Task: estimate the PET-OMat-S (machine-learned potential) result for NiPt2Si in Fmmm, orthorhombic.
Answer: ω_max(Γ) of the simulation cell 352.8 cm⁻¹